Computed values

- BiSbTe3 (P2/m, No. 10), Ti(i) defect, alloy with an ordered atomic arrangement: DD-RSH-CAM (remark: an unsure finite-size correction; a lower state may be missing; spin-orbit coupling matters here, and is left out; less sure for a partly filled d or f shell; a charge may not be stable; this method missed its lab check) transition level ε(2+/3+) measured from the VBM 0.04 eV, transition level ε(2+/3+) measured down from the CBM 0.43 eV
- cubic Y2O3 (Ia-3, No. 206), (Hf(Y) + V(O)) complex, energetically preferred configuration in each charge state: HSEsol (remark: not checked against measurements) transition level ε(−/0) measured from the VBM 5.39 eV, ∂(ε(0/-1) − E_VBM)/∂P 27 meV/GPa, pressure coefficient of the depth of the (0/-1) charge transition level below the conduction band edge 0 meV/GPa
- monoclinic HfO2 (P2_1/c, No. 14), (Ti(Hf) + N(i)) complex, spin-polarized, total moment 0 μB at charge state +1 and 1 μB at charge state 0, not the lowest-energy structure but a metastable one at charge state +1: r2SCAN (remark: one charge is never the lowest (negative U); this method missed its lab check) transition level ε(0/+) measured from the VBM 1.10 eV, transition level ε(0/+) measured down from the CBM 3.49 eV
- HfZrO4 (Pc, No. 7), (Sc(Hf) + V(O)) complex, 2Hf+1Zr-coordinated O site (mean 2.11 Å), net spin polarization 1 μB in the 0 charge state and 0 μB in the -1 charge state, -1 state taken in its metastable configuration: r2SCAN (remark: this method missed its lab check) transition level ε(−/0) measured from the VBM 3.69 eV, transition level ε(−/0) measured down from the CBM 0.78 eV